Calculated properties

formula & space group & system & method & remark & result \\
\hline
YSrNO & No. 123 & - & SevenNet-0 (machine-learned potential) & - & formation energy -2.08 eV per atom \\
ordered GaAs0.4Sb0.6 & No. 160 & - & DFT (PBEsol) & - & density of states within about 0.2 eV of the Fermi level 0.035 states/eV per atom \\
ordered Zr0.25Ti0.75Sb0.5P0.5 & No. 156 & - & DFT-LDA & doubtful: it includes the strain energy of another functional's geometry & formation energy -1.05 eV per atom \\
Nb4Mo & I4/m & +1% biaxial strain in the (001) plane, other dimensions held & hybrid DFT (HSE06) & - & density of states within about 0.2 eV of the Fermi level 0.942 states/eV per atom \\
Al3Ni8B & No. 89 & - & DFT-LDA & - & formation energy -0.23 eV per atom \\
LaY2NC2 & P-3m1 & - & DFT (PBEsol) & without LO-TO splitting & highest zone-center phonon frequency 460 cm⁻¹ \\
GaAl3P3As & Pm & - & MACE-MPA-0 (machine-learned potential) & - & lowest optical phonon at the zone centre (negative if imaginary) 87.37 cm⁻¹ \\
ordered Mg0.8Cd0.2S & No. 119 & - & DFT (r2SCAN) & without LO-TO splitting & highest zone-center phonon frequency 411 cm⁻¹ \\